formula & functional & remark & decadic logarithm of the forward rate coefficient in s⁻¹ at 200 °C & decadic logarithm of the forward rate coefficient in s⁻¹ at 300 °C & decadic logarithm of the forward rate coefficient in s⁻¹ at 400 °C & log10(k_rev/s⁻¹) at 300 °C, per site at unit coverages \\
\hline
the reaction CH2OH* → CHOH* + H* on Rh(211) & harmonic transition-state theory on rev-vdW-DF2 & this method missed its lab check on barriers & 11.7 & 12.0 & 12.2 & 7.3 \\